## Sr:ZrO2, monoclinic P21/c, with Sr on 3.12% of cation sites, compensating V_O on 1.56% and uncompensated V_O on 1.56% of O sites, fully relaxed, single Zr31SrO62 SQS
r²SCAN+rVV10 results
effective coordination of Sr atoms: 5.2
average bond distance of Sr to its bonded neighbors: 2.451 angstrom
effective coordination of Zr atoms: 6.5
average bond distance of Zr to its bonded neighbors: 2.139 angstrom
effective coordination of O atoms: 3.4
average bond distance of O to its bonded neighbors: 2.141 angstrom

## strontium-doped Hf0.5Zr0.5O2, antipolar orthorhombic phase (Pbca), 3.12% of cation sites doped, 1.56% of oxygen sites vacant as compensation, -2% biaxial strain relative to the polar phase's (001) plane, lowest-energy orientation for this phase, one Zr16Hf15SrO63 SQS cell
r²SCAN+rVV10 results
effective coordination of Sr atoms: 6.3
average bond distance of Sr to its bonded neighbors: 2.458 angstrom
effective coordination of Hf atoms: 6.7
average bond distance of Hf to its bonded neighbors: 2.127 angstrom
effective coordination of Zr atoms: 6.7
average bond distance of Zr to its bonded neighbors: 2.145 angstrom